Mg5ZnO6 (C2/m), -3.6% uniaxial strain along [100] by GGA-PBEsol -> effective mass of electrons 0.33 m₀
Ba2LaTaO6 (R-3), +1.5% biaxial strain in the (0001) plane by GGA-PBE (remark: without LO-TO splitting) -> top zone-centre optical mode 732 1/cm